Simulation summary

Formula  Symmetry  Method  Remark  E_form [eV/atom]
Cd2GeSiAs4  I-42m  DFT-LDA  doubtful: it includes the strain energy of another functional's geometry  0.0
PbTh  R-3m, No. 166  PET-OMat-S (machine-learned potential)  -  -0.2